Simulation summary

Crystal  Symmetry  Method  Result
LiCuAl  No. 156  DFT (r2SCAN)  width of the hyperbolic range of photon energy 0.00 eV; chroma C* 6; lightness L* 76; redness a* 3; yellowness b* -5; least plasma energy over polarisations 5.85 eV
SrCd2Sb2  P-3m1  r²SCAN+rVV10  computed least direct gap 0.42 eV
ZnGa4O4(PO4)2  I-4  DFT (r2SCAN)  energy of formation -2.13 eV/atom
CsCoTi2O6  No. 71  r²SCAN+rVV10  volume 13.9 Å³/atom